H interstitial near the o-HfO2(100)/a-SiO2 interface, 6.1 Å into the orthorhombic HfO2 from interface 2, bonded to 1 O at charge +1, bonded to 2 Hf at charge -1, Fermi level at the VBM of orthorhombic HfO2, against H2 molecules | r²SCAN (remark: one site in one model; the H stays a proton, with its electrons on the stack's own atoms; not checked against measurements) | ΔHf (q = 0) 2.73 eV